Calculated properties

1. BiSb3Te6 in C2/c: GAM (remark: doubtful: it includes the strain energy of another functional's geometry) formation energy 0.20 eV atom⁻¹
2. CoPt2PdSi4 in Pm: DFT-r2SCAN (remark: doubtful: it includes the strain energy of another functional's geometry) formation energy -0.59 eV atom⁻¹
3. CdHg2Te4Zn in P-4m2, #115: DFT-r2SCAN formation energy -0.37 eV atom⁻¹
4. Al5Co4Ru in P4/mmm, #123: DFT-HSE06 formation energy -0.54 eV atom⁻¹
5. Cu2FN in I41/amd, #141: SevenNet-l3i5 (machine-learned potential) formation energy -0.01 eV atom⁻¹
6. Au2CdZn in P4/mmm: DFT-r2SCAN formation energy -0.22 eV atom⁻¹
7. Ti2CoNiGe2 in Pmc21: r2SCAN+rVV10 formation energy -0.65 eV atom⁻¹
8. La5Bi4Sb in Immm: MS-PBEl (remark: doubtful: it includes the strain energy of another functional's geometry) formation energy -1.17 eV atom⁻¹
9. C16H8F2N2O2 in P21/c, #14: HSE06+D3(BJ) (remark: doubtful: it includes the strain energy of another functional's geometry) formation energy -0.24 eV atom⁻¹
10. Ga4La3Zn2 in C2/m, #12: SevenNet-0 (machine-learned potential) formation energy -0.61 eV atom⁻¹
11. Fe3Ni2 in R-3m: MACE-MPA-0 (machine-learned potential) formation energy 0.04 eV atom⁻¹
12. B12Hf in Fm-3m, #225: DFT-HSE06 (remark: doubtful: it includes the strain energy of another functional's geometry) formation energy -0.19 eV atom⁻¹
13. PbHgSe2 in R-3m: DFT-PBEsol formation energy -0.31 eV atom⁻¹
14. Cd4CsO2Rb3Te4 in P1, #1: DFT-r2SCAN formation energy -1.08 eV atom⁻¹
15. CoFeGa2Ir2Mn2 in P-4m2, #115: DFT-r2SCAN (remark: doubtful) formation energy -0.33 eV atom⁻¹
16. CsF6LaZn in P312, #149: PET-MAD-S 1.6+D3(BJ) (machine-learned potential) formation energy -3.43 eV atom⁻¹
17. O6PdSr2Zr in Fm-3m, #225: DFT-HSE06 formation energy -2.47 eV atom⁻¹
18. Al3AsTe4Zn in P1, #1: DFT-r2SCAN formation energy -0.57 eV atom⁻¹
19. Ge4HfMo2Zr3 in Amm2, #38: PET-OMat-S (machine-learned potential) formation energy -0.65 eV atom⁻¹
20. Ba2GeS3 in C2/c, #15: SOGGA (remark: doubtful: it includes the strain energy of another functional's geometry) formation energy -1.41 eV atom⁻¹
21. AsCuTe in Pbcn, #60: DFT-PBEsol formation energy 0.01 eV atom⁻¹
22. CN in P-6m2, #187: RPA@r2SCAN formation energy 3.43 eV atom⁻¹
23. BiLaO6Sn2 in R-3, #148: DFT-r2SCAN formation energy -1.74 eV atom⁻¹
24. AlCa2NbO6 in Fm-3m, #225: DFT-HSE06 formation energy -3.11 eV atom⁻¹